Simulation summary

At the ωB97X-D3(BJ) level, gaseous SiH2Br2⁻ (doublet, anion of: dibromosilane) shows an energy of zero-point vibrations of 0.475 eV, an ω_min (harmonic) of 116 1/cm and a highest harmonic vibrational frequency of 2196 1/cm. According to HISS, near-interface V_O, monoclinic ZrO2(001) on amorphous SiO2 (5.9 Å into monoclinic ZrO2 from interface 1, site bonded to 3 Zr) (remark: one site in one model; the same calculation in HSE06 missed its lab check) has a +2/+1 transition energy with respect to the valence-band top of monoclinic ZrO2 of 4.14 eV, a +1/0 transition energy with respect to the valence-band top of monoclinic ZrO2 of 4.69 eV and a 0/-1 transition energy with respect to the valence-band top of monoclinic ZrO2 of 5.79 eV.